Computed values

At the PBEsol ΔSCF on r2SCAN geometries level, Au replacing Al in α-aluminium oxide (charge -2, atom: O with 3 Al at 1.78 to 1.86 Å, 1 Au at 2.09 Å and 1 O at 2.30 Å, 2.1 Å from the defect) (remark: such values missed their lab check) shows an O 1s core-level binding energy shift from the defect-free crystal of -1.36 eV.
According to HSE06 ΔSCF, an O atom (bonded to 3 Si at 1.75 to 1.82 Å; 4.6 Å from the defect's centre; 4.4 Å into the amorphous SiO2 from the interface at the Ga face (0001) of GaN) at an O vacancy (charge +2; 3.6 Å into the amorphous SiO2 from the interface at the Ga face (0001) of GaN) in a stack of SiO₂/GaN (polar faces) (remark: atoms' shifts narrowly missed their lab check; one small model of the interface; atoms move off their sites) has an O 1s binding energy shift relative to the average inside the defect-free amorphous SiO₂ of 2.88 eV.
According to LAK ΔSCF on r2SCAN geometries, an O atom (of a hydroxyl; neighbours Ga at 1.93 Å (which has 4 O), Zn at 2.18 Å (4 O); H at 0.975 Å; 0.98 Å from the defect) at interstitial H (charge +1; as a hydroxyl; nearest metals Ga at 2.4 Å, Zn at 2.5 Å, Zn at 2.7 Å, Zn at 2.7 Å and Zn at 3.2 Å) in amorphous InGaZnO4 of low density (4.75 g/cm³) (remark: a learned potential made the glass; without the cell's charged background, about 0.2 eV higher per unit of positive charge) has an O 1s chemical shift in binding energy, referenced to the average of all O sites in the defect-free film of 1.82 eV.
At the PBEsol ΔSCF on r2SCAN+rVV10 geometries level, an O atom (in OH; bonded to H, and to Si of the surface; donating an H bond to O) of reacted H2O2 (split into OH (with H from the slab, on Si) and H2O (with no bond to the surface)) on hydrogen-terminated 4H-SiC(0001) with a single Si–H bond on every outermost Si atom (coverage 1.02 × 10¹⁴ cm⁻²) (remark: not checked against measurements; other products may be lower) shows a ΔE_B(O 1s) relative to gas-phase H₂O₂ (O bonded to H and O) of -4.41 eV.
According to HSE06 ΔSCF on r2SCAN geometries, the O atom (of those within 4 Å) whose 1s level changes most at an O vacancy holding one H (charge +1) in amorphous In-Ga oxide (In:Ga = 3:1) (remark: not checked against measurements; a learned potential made the glass; without the cell's charged background, about 0.2 eV higher per unit of positive charge; some sites include a lasting rearrangement of the glass) has a site-averaged O 1s CLS (12 sites, site BE minus mean O BE in the defect-free film) of 0.05 eV, an O 1s core-level binding energy shift relative to the O average in the defect-free film (minimum over 12 sites) of -0.53 eV, an O 1s core-level binding energy shift relative to the O average in the defect-free film (maximum over 12 sites) of 0.59 eV, a mean O 1s binding-energy shift of the 3 sites coordinated by 2 In and 1 Ga, referenced to the mean for O in the defect-free film of -0.05 eV and a mean O 1s core-level binding-energy shift over the 4 sites bonded to 4 In (relative to the O mean in the defect-free film) of -0.13 eV.
According to HSE06 ΔSCF on r2SCAN geometries, an O atom (neighbours Ga at 1.88 Å (which has 4 O), Ga at 1.98 Å (4 O), Ga at 2.05 Å (5 O), Zn at 2.15 Å (4 O); 3.74 Å from the defect) at an O vacancy holding one H (charge -1; as H on metal; the missing O was bonded to 3 Ga; nearest metals Ga at 1.3 Å, Ga at 2.0 Å, Ga at 2.4 Å, Ga at 3.0 Å and Ga at 3.5 Å) in a-GaZnO (Ga:Zn = 5:1) (remark: not checked against measurements; a learned potential made the glass; metals trap two of the electrons, and in HSE06 such forms are almost never as stable as charge +1; without the cell's charged background, about 0.2 eV higher per unit of positive charge) has an O 1s chemical shift in binding energy, referenced to the average of all O sites in the defect-free film of 0.28 eV.
According to LAK ΔSCF on r2SCAN geometries, an O atom (neighbours In at 2.10 Å (which has 5 O), In at 2.25 Å (6 O), In at 2.25 Å (6 O), In at 2.30 Å (6 O)) in amorphous In₂O₃ (melt-quench model no. 1, without defects) (remark: not checked against measurements; a learned potential made the glass) has an O 1s chemical shift in binding energy, referenced to the average of all O sites in the defect-free film of -0.01 eV.
At the r2SCAN ΔSCF on HSE06 geometries level, an O atom (bonded to 1 Si at 1.61 Å and 1 Sb at 1.96 Å with an angle of 151°; bonded to the added Sb; 0.1 Å into the amorphous SiO2 from the Si0.75Ge0.25/SiO2 interface at the channel's lower face) at a Si dangling bond (backed by two Ge and one O) with Sb in place of the Si (charge 0; at the Si0.75Ge0.25/SiO2 interface at the channel's lower face) in a stack of HfO₂/SiO₂ on strained Si₀.₇₅Ge₀.₂₅(001) lattice-matched in plane to Si (remark: atoms' shifts narrowly missed their lab check; one small model of the interface; the alloy is an ordered stand-in) shows a XPS binding-energy shift of O 1s from the same atom's defect-free value of -0.85 eV.
According to HSE06 ΔSCF on r2SCAN geometries, an O atom (neighbours Zn at 1.95 Å (which has 4 O), Zn at 2.01 Å (4 O), Zn at 2.01 Å (3 O), In at 2.08 Å (5 O); 2.77 Å from the defect) at an O vacancy (charge 0; the missing O was bonded to 1 In and 3 Zn; nearest metals Zn at 1.6 Å, Zn at 1.8 Å, In at 1.9 Å, Zn at 3.1 Å and Zn at 3.2 Å) in a-InZnO (In:Zn = 1:3) (remark: not checked against measurements; a learned potential made the glass; it may ionize in a larger cell) has an O 1s chemical shift in binding energy, referenced to the average of all O sites in the defect-free film of 0.03 eV.
According to HSE06 ΔSCF on r2SCAN geometries, an O atom (neighbours Ga at 1.86 Å (which has 4 O), Zn at 1.92 Å (3 O), Zn at 2.13 Å (4 O), In at 2.29 Å (6 O); 2.5 Å from the defect) at an O vacancy (charge +2; the missing O was bonded to 1 Ga and 3 Zn; nearest metals Zn at 2.2 Å, Ga at 2.5 Å, Zn at 2.6 Å, Zn at 2.7 Å and Zn at 3.4 Å) in non-crystalline In–Ga–Zn oxide with [In]:[Ga]:[Zn] = 1:3:6 (remark: not checked against measurements; a learned potential made the glass; without the cell's charged background, about 0.2 eV higher per unit of positive charge) has an O 1s chemical shift in binding energy, referenced to the average of all O sites in the defect-free film of 0.90 eV.
According to LAK ΔSCF on r2SCAN geometries, an O atom (neighbours In at 2.11 Å (which has 5 O), In at 2.18 Å (6 O), In at 2.18 Å (6 O), In at 2.46 Å (6 O)) in non-crystalline In–Ga–Zn oxide with [In]:[Ga]:[Zn] = 2:1:2 (melt-quench model no. 2, without defects) (remark: not checked against measurements; a learned potential made the glass) has an O 1s chemical shift in binding energy, referenced to the average of all O sites in the defect-free film of -0.16 eV.
At the r2SCAN ΔSCF on r2SCAN+rVV10 geometries level, a surface O atom (bonded to 2 La, and to Hf of the adsorbate; 0.2 Å below the adsorbate-free surface's top heavy atom; one of 2 alike) beside the adsorbed product of the step O-H* + O-Hf(NMe2)3* → (O)2Hf(NMe2)2* + HNMe2 (earlier: Hf(NMe2)4 binds at O-H and loses NMe2 as HNMe2) on hydroxylated (0001) surface of hexagonal La₂O₃ with 10.0 OH groups per nm² (coverage 0.83 × 10¹⁴ cm⁻²) (remark: its lab check passed, but had no case like this; one of several forms of this termination; the surface is metastable, as it has a lower form; the substrate's O line converged slowly; the product may have lower forms; a little less sure, as it converged slowly) shows a ΔBE(O 1s) vs. the substrate peak of 0.44 eV and a final-state term of ΔE_B(O 1s) relative to the substrate peak of 0.31 eV.
According to HSE06 ΔSCF on r2SCAN geometries, an O atom (neighbours Ga at 1.88 Å (which has 5 O), Ga at 2.02 Å (6 O), In at 2.17 Å (6 O), In at 2.33 Å (6 O); 2.68 Å from the defect) at an O vacancy (charge +2; the missing O was bonded to 1 In and 2 Ga; nearest metals Ga at 2.1 Å, In at 2.1 Å, Ga at 2.2 Å, Ga at 2.6 Å and Ga at 3.4 Å) in a-InGaO (In:Ga = 1:2) (remark: not checked against measurements; a learned potential made the glass; includes a lasting rearrangement of the glass; without the cell's charged background, about 0.2 eV higher per unit of positive charge) has an O 1s chemical shift in binding energy, referenced to the average of all O sites in the defect-free film of 0.26 eV.
According to HSE06 ΔSCF on r2SCAN+rVV10 geometries, an O atom (in C5H8O2; bonded to C, and to Si of the surface; accepting an H bond from O) of reacted acetylacetone (enol) (inserted into a surface Si-Si bond) on Si(100)-(2×1), with one NH2 and one H on each dimer, and every NH2 on the same side of the row (coverage 0.85 per nm²) (remark: not checked against measurements; other products may be lower) has an O 1s binding energy shift relative to O bonded to C in gas-phase acetylacetone of -1.33 eV.
According to r2SCAN ΔSCF on r2SCAN+rVV10 geometries, an O atom (in C2H6AlO3; bonded to 2 O) of the adsorbed product of the step O-AlMe2* + O3 → O-AlMe(CH2-OOOH)* (earlier: AlMe3 monomer binds at O-H and loses Me as CH4) on α-cristobalite SiO₂(101) with 4.9 Q³ silanols/nm² (coverage 0.61 × 10¹⁴ cm⁻²) (remark: not checked against measurements; the product may have lower forms; less sure, as electrons probably drifted into a level that the hole pulls down) has a core-level O 1s binding-energy shift (relative to O bonded to 2 O in gaseous O3) of -6.88 eV and a final-state (screening) part of the O 1s shift (relative to O bonded to 2 O in gaseous O3) of -1.97 eV.
At the HSE06 ΔSCF level, an O atom (bonded to 1 B at 1.37 Å and 1 Si at 1.61 Å with an angle of 129°; bonded to the added B; 4.2 Å into the amorphous SiO2 from the interface) at a Si dangling bond (backed by three O) with B in place of the Si (charge 0; 3.3 Å into the amorphous SiO2 from the interface) in a stack of Si(001) with an overlayer of SiO₂ (remark: atoms' shifts narrowly missed their lab check; one small model of the interface) shows an O 1s binding energy shift relative to the average inside the defect-free amorphous SiO₂ of -0.03 eV.